compound & case & method & remark & quadrupole coupling C_Q of ⁷¹Ga [MHz] & field-gradient asymmetry η \\
\hline
low-density amorphous InGaZnO$_4$ (5.53 g/cm³) & Ga atom (bonded to 5 O; 3.24 Å from the defect) at an O vacancy (charge 0; the missing O was bonded to 3 In and 1 Ga; nearest metals In at 1.5 Å, Ga at 1.8 Å, In at 2.6 Å, In at 2.7 Å and Ga at 3.2 Å) & r2SCAN & such values missed their lab check; a learned potential made the glass; includes a lasting rearrangement of the glass & 13.3 & 0.59 \\